DFT results

r2SCAN with the coupling to phonons run on Nb4SiC3 (space group P63/mmc) finished: Sommerfeld coefficient γ in r2SCAN, with any correction for spin-orbit coupling = 14.47 mJ/(mol K²)